Simulation summary

oxygen vacancy (V_O) in the vicinity of the Al2SiO5/GaN(0001) interface, 3.3 Å into the amorphous Al2SiO5 from interface 1, the Ga face, (0001), of GaN against Al2SiO5, at a site bonded to 2 Al + 1 Si / DFT-HSE06 (remark: one site in one model; one charge is only metastable; includes a wider rearrangement of the stack; not converged with the cell's size; a lower structure may be missing; this method missed its lab check; includes rebonding) / optical (vertical) defect level for charge +1 → +2, referenced to the valence band edge of GaN 0.02 eV / energy gained by relaxing the defect in charge state +2 from the geometry of charge state +1 4.42 eV / mass-weighted structural difference between the equilibrium geometries in charge states +2 and +1 14.6 amu^½ Å
near-interface Ga vacancy, SiO2 on (1-100) GaN, 1.5 Å into the GaN from interface 2, at a site bonded to 4 N / DFT-HSE06 (remark: one site in one model; this method missed its lab check) / optical (vertical) defect level for charge 0 → -1, referenced to the valence band edge of GaN 1.92 eV / energy gained by relaxing the defect in charge state -1 from the geometry of charge state 0 0.61 eV / optical (vertical) defect level for charge -1 → 0, referenced to the valence band edge of GaN 0.73 eV / energy gained by relaxing the defect in charge state 0 from the geometry of charge state -1 0.59 eV / mass-weighted structural difference between the equilibrium geometries in charge states 0 and -1 2.1 amu^½ Å